DFT results

Formula  Symmetry  Case  Functional  Remark  Formation energy [eV per atom]
ZrTa3Pt2Ge4  P-1  -  DFT-HSE06  doubtful: it includes the strain energy of another functional's geometry  -0.55
VTaNbN3 (vanadium tantalum niobium nitride)  P3m1  -  DFT-r2SCAN  -  -1.09
InAl5As4Sb2  P3m1  -  DFT-r2SCAN  -  -0.42
Pt2 S2 Se4 V1  P3m1  FM state  r2SCAN-L  doubtful: it includes the strain energy of another functional's geometry  -0.51
intermetallic V2Pt3Zn  P4/mmm  -  rMS-RPBEl  doubtful: it includes the strain energy of another functional's geometry  -0.65
Al1 As1 Ga2 P2  Pmm2  -  AM05  doubtful: it includes the strain energy of another functional's geometry  -0.42
BaIn4As2 (barium indium arsenide)  C2/m  -  DFT-r2SCAN  -  -0.39
Au1 C3 Cl1 F5 N1  P2_1/m  -  r2SCAN+D4  doubtful: it includes the strain energy of another functional's geometry  -0.99